formula	space group	system	functional	remark	result
Cd₅SSeTe₃	Cm, No. 8	+4.5% biaxial strain in the (001) plane, other dimensions held	PBEsol	doubtful: two programs disagree under PBEsol	total energy per atom referenced to zero strain 33.34 meV/atom
copper oxide (CuO)	Cmce, No. 64	+1% uniaxial strain along [100], other dimensions held	MACE-MPA-0 (machine-learned potential)	doubtful: it relaxed to a cell whose proportions differ from the given one's by over 8%	total energy per atom referenced to zero strain 1.297 meV/atom; uniaxial normal stress (compression negative) 3.677 GPa
In₂Ga₄Te₃S₃	Cm, No. 8	+2.25% shear strain between [010] and [001]	r2SCAN+D3(BJ)	-	total energy per atom referenced to zero strain 0.464 meV/atom; tangential stress 0.243 GPa
AlB₅N₆	P3m1, No. 156	-3.6% biaxial strain in the (10-10) plane	PBEsol	-	total energy per atom referenced to zero strain 52.70 meV/atom; avg. in-plane stress (+ = tension) -36.58 GPa
FePt3Ni8	P2/m	-1.5% biaxial strain in the (100) plane	SevenNet-l3i5 (machine-learned potential)	-	total energy per atom referenced to zero strain 5.036 meV/atom; avg. in-plane stress (+ = tension) -4.487 GPa
Sb₄Te₃	R-3m, No. 166	-1.5% biaxial strain in the (0001) plane	r2SCAN+D3(BJ)	-	total energy per atom referenced to zero strain 3.536 meV/atom; avg. in-plane stress (+ = tension) -1.196 GPa
KHBr₂	I4/mcm, No. 140	+4.5% shear strain between [001] and [100]	MACE-MPA-0 (machine-learned potential)	-	total energy per atom referenced to zero strain 0.838 meV/atom; tangential stress 0.206 GPa
CaF2	Fm-3m	+3% biaxial strain in the (110) plane, other dimensions held	MACE-MPA-0 (machine-learned potential)	-	total energy per atom referenced to zero strain 12.00 meV/atom; avg. in-plane stress (+ = tension) 4.266 GPa
Ba₂SeH₂	I4/mmm, No. 139	+1.6% uniaxial strain along [100], other dimensions held	r²SCAN	-	total energy per atom referenced to zero strain 1.318 meV/atom; uniaxial normal stress (compression negative) 1.255 GPa
Mg2V2O7	P-1	+0.5% uniaxial strain along [010]	PBEsol	-	total energy per atom referenced to zero strain 0.101 meV/atom; uniaxial normal stress (compression negative) 0.535 GPa
Mn-Pd compound MnPd	P4/mmm, No. 123	+3% biaxial strain in the (001) plane, other dimensions held	SevenNet-0 (machine-learned potential)	not the ground state	total energy per atom referenced to zero strain 23.28 meV/atom; avg. in-plane stress (+ = tension) 7.781 GPa
lanthanum iron rhodium germanide (La₂FeRhGe₄)	Amm2, No. 38	-0.75% biaxial strain in the (010) plane	PBEsol	-	total energy per atom referenced to zero strain 1.358 meV/atom; avg. in-plane stress (+ = tension) -1.384 GPa
C₆H₈Al₂O₄	P-1, No. 2	+2% uniaxial strain along [001]	PET-OMat-S+D3(BJ) (machine-learned potential)	-	total energy per atom referenced to zero strain 0.138 meV/atom; uniaxial normal stress (compression negative) 0.258 GPa
B₃N₂As	R32, No. 155	-2.25% biaxial strain in the (0001) plane	GFN1-xTB (tight binding)	doubtful: it relaxed to a cell whose proportions differ from the given one's by over 8%	total energy per atom referenced to zero strain 16.57 meV/atom; avg. in-plane stress (+ = tension) -10.23 GPa
CoRh3Bi4P4	P1	-3% biaxial strain in the (100) plane	CHGNet 0.3.0 (machine-learned potential)	-	total energy per atom referenced to zero strain 7.944 meV/atom; avg. in-plane stress (+ = tension) -2.208 GPa
barium strontium yttrium oxide (BaSrY₂O₅)	P-1, No. 2	+1.5% biaxial strain in the (001) plane, other dimensions held	PBEsol	-	total energy per atom referenced to zero strain 5.143 meV/atom; avg. in-plane stress (+ = tension) 3.409 GPa